compound	space group	method	mean clamped-ion dielectric constant	zero-frequency electronic refractive index (directional average)
AgO4PSr	No. 63	r²SCAN	3.172	1.781